{"compound": "TiPtSi₂ (titanium platinum silicide)", "space_group": "Pmma", "method": "r2SCAN", "unit cell dimension a [Å]": 7.210, "lattice constant b [Å]": 3.490, "c [Å]": 4.718, "mass per unit volume [g/cc]": 8.366, "mean NN distance [Å]": 2.526}